Computed values

Crystal & Space group & System & Method & Result \\
\hline
Ta2MoWCN & P2/m, no. 10 & 2 + 2 superlattice & r2SCAN & W–neighbour distance averaged over the 3 closest atoms 2.153 Å; Mo–neighbour distance averaged over the 3 closest atoms 2.155 Å \\
TiW2VC2 & Pm, no. 6 & - & r2SCAN & W–neighbour distance averaged over the 3 closest atoms 2.092 Å \\